Compound & Symmetry & Functional & Result \\
\hline
BaIn2Sn2 & I4/mmm & r2SCAN & colour CIELAB (L*) 81; colour CIELAB (a*) 0.00; colour CIELAB (b*) -2; colour CIELAB (C*) 2 \\
Ag$_3$InF$_6$ (silver indium fluoride) & P2$_1$/c & r2SCAN & r2SCAN gap without the coupling 1.26 eV \\
Na$_2$CoCuH$_6$ (sodium cobalt copper hydride) & P$\bar{3}$m1 & r²SCAN shifted to the HSE06 gap & refractive index at long wavelengths 2.07; electronic permittivity 4.28; refractive index at 589 nm 2.28; birefringence at long wavelengths 0.615; birefringence at 589 nm 0.885; onset of direct absorption at 1 per μm 2.28 eV \\
Sc-Hf-Co compound ScHfCo$_2$ & P4/mmm & r2SCAN & absorption of a small sphere in water (400 to 700 nm) 10 μm²/μm³; absorption of a small sphere in water (700 to 1350 nm) 8.2 μm²/μm³ \\
Y$_3$RuGa$_3$Si$_2$ (yttrium ruthenium gallium silicide) & P$\bar{6}$2m & r2SCAN & states at the Fermi level 0.34 per eV per atom \\
Cu-Sn compound CuSn & Cmcm & r2SCAN & electrons per atom (filled shells, Cu 3d) 9.7; band centre from the Fermi level (filled shells, Cu 3d) -3.54 eV; electrons per atom (filled shells, Sn 5s) 1.6; band centre from the Fermi level (filled shells, Sn 5s) -7.10 eV; electrons per atom (filled shells, Sn 5p) 2.7; band centre from the Fermi level (filled shells, Sn 5p) -3.61 eV \\
KLiSn & I4/mmm & r2SCAN & field gradient Vzz (K) 0.49 ×10²¹ V/m²; field gradient's asymmetry (K) 0.00; quadrupole coupling size (K) 0.714 MHz; highest NQR line (K) 0.357 MHz; field gradient Vzz (Li) 0.22 ×10²¹ V/m²; field gradient's asymmetry (Li) 0.82 \\
Mg-Pd-Zn compound MgPd$_4$Zn$_5$ & P4/mmm & r2SCAN & interband ε2 (3 eV) 7.1; interband ε2 (5 eV) 6.2 \\